Calculated properties

Calculations on a two-dimensional (2D) nanosheet of hafnium(IV) sulfide with PW91 yield a theoretical minimum vertical band gap of 2.057 eV. Calculations on hafnium monoboride in Fm-3m, cubic (on the lattice of HfC) with GGA-PBE yield a mean nearest-neighbour distance of 2.329 Å and a mean distance d_avg of the 6 nearest atoms from the B site of 2.329 Å.